Calculated properties

| formula | space group | system | functional | remark | result |
|---|---|---|---|---|---|
| CdI2-type cobaltous bromide (0001) | - | top layer Br, then Co, from the bulk band edges | DFT-HSE06 | - | ionization potential 7.47 eV |
| Zr4Fe2N | Fd-3m | dilute P solute | DFT-r2SCAN | it replaces Fe | heat of solution at saturation 0.75 eV; change of volume 4.2 Å³ per solute atom |
| magnesium germanium nitride | I-42d, #122 | vacant N site | r2SCAN with HSE06 band edges | - | zero phonon line (hole capture at charge 0) 2.71 eV; relaxation energy (hole capture at charge 0) 0.65 eV; mean phonon energy (hole capture at charge 0) 60 meV; lower bound on the Huang Rhys factor (hole capture at charge 0) 10.8; classical barrier to nonradiative capture (hole capture at charge 0) 1.64 eV; emission peak if radiative (hole capture at charge 0) 2.06 eV |
| trivanadium tetrasulfide | C2/m, #12 | S–V antisite pair, charge: 0 | DFT-r2SCAN | ends as another defect, in which an exchanged atom lies far from the site that it was given | energy to exchange two nearby atoms 6.86 eV |